DFT results

According to HSE, a vacant O site near the boundary between HfO2/SiO2 and a Si0.75Ge0.25(001) layer constrained to the in-plane Si lattice constant (0.7 Å into the amorphous SiO2 from interface 1, the upper (001) face of Si0.75Ge0.25 against SiO2, total charge 0, reaction: Si-Si + H2 → Si-H + H-Si) (remark: one path at one site in one model; the reactants have a lower arrangement; not checked against measurements) has an initial-state energy on the reaction path, measured from the bare neutral site and isolated H2 of 0.47 eV.